[DFT (r2SCAN)] ZnSiTeO6 (P42nm), (111) surface (remark: may be polar): specific surface energy = 1.12 J/m^2
[r²SCAN+rVV10] LiSbSr(100) (Pnma, #62): specific surface energy = 0.83 J/m^2
[DFT (r2SCAN)] AlNbO6Pb2(11-26) (Fm-3m, #225): specific surface energy = 0.94 J/m^2
[r²SCAN+rVV10] AgCl(211) (F-43m, #216) (remark: perhaps lowered by a distortion): specific surface energy = 0.18 J/m^2
[DFT (r2SCAN)] CaOsO3 (Pnma), (010) surface: specific surface energy = 1.34 J/m^2
[r²SCAN+U] NiScAlO4 (P4122), (102) surface: specific surface energy = 1.85 J/m^2
[DFT (r2SCAN)] MgSc2Ga2O7 (P63mc), (10-11) surface: specific surface energy = 1.37 J/m^2
[DFT (r2SCAN)] GeHf2SiZn2(102) (Pmn21, #31): specific surface energy = 1.48 J/m^2
[DFT (r2SCAN)] Ga5Os2Si(010) (Pnnm, #58): specific surface energy = 1.15 J/m^2
[r²SCAN+rVV10] AsS3(110) (P4132, #213): specific surface energy = 0.07 J/m^2
[DFT-PBEsol] Cu4O5(102) (P-4m2, #115): specific surface energy = 0.75 J/m^2
[DFT (r2SCAN)] FSeY(041) (Cmcm, #63): specific surface energy = 0.53 J/m^2
[DFT (r2SCAN)] AlPt5Y(112) (P4/mmm, #123): specific surface energy = 1.66 J/m^2
[DFT (r2SCAN)] FeLiO2(10-2) (C2/m, #12): specific surface energy = 1.14 J/m^2
[DFT (r2SCAN)] O6RbW2(110) (Fd-3m, #227): specific surface energy = 0.69 J/m^2
[DFT (r2SCAN)] NaBaGeTaO6 (F-43m), (100) surface (remark: may be polar): specific surface energy = 1.16 J/m^2